Compound, Space group, System, Functional, Result
orthorhombic ZrTaMo, "Cmmm, No. 65", -, SevenNet-l3i5 (machine-learned potential), ΔEf 0.11 eV atom⁻¹
NiSi, -, "(001)-oriented film, ~11 Å thick, outermost Ni replaced by Pd", PBEsol, work function φ 4.58 eV
monoclinic ZrTiO4, "C2/m, No. 12", "Nb(Ti) defect, 1 out of 6", r2SCAN, ΔE_sub 2.02 eV
trigonal Cs2HfF6, "P-3m1, No. 164", -, HSE06, theoretical band gap Eg 9.32 eV